a bilayer of α-In2Se3-type In2S3 (fourfold side up) on α-In2Se3-type In2S3 (fourfold side down) midway between AbBcA BcAaB and AbBcA CaBbC stacking (sites labeled bottom to top, uppercase for anions and lowercase for cations) was studied in rev-vdW-DF2 (remark: not checked against measurements; sensitive to the choice of valence shells), where its energy relative to AbBcA BcAaB stacking equals 26.25 meV per unit cell and its interlayer spacing between the facing atomic planes equals 3.041 Å.
Within r2SCAN+rVV10, a bilayer of α-In2Se3-type Ga2S3 (fourfold side up) on α-In2Se3-type Ga2S3 (fourfold side down) midway between AbBcA BcAaB and AbBcA CaBbC stacking (sites lettered from the bottom, anions in capitals) (remark: not checked against measurements) is found to have an energy relative to AbBcA BcAaB stacking of 16.90 meV per unit cell and an interlayer spacing between the facing atomic planes of 3.267 Å.
Within r2SCAN+rVV10, a bilayer of α-In2Se3-type Ga2Se3 (fourfold side up) on α-In2Se3-type Ga2Se3 (fourfold side down) midway between AbBcA BcAaB and AbBcA CaBbC stacking (sites lettered from the bottom, anions in capitals) (remark: not checked against measurements) is found to have an energy relative to AbBcA BcAaB stacking of 20.10 meV per unit cell and an interlayer spacing between the facing atomic planes of 3.356 Å.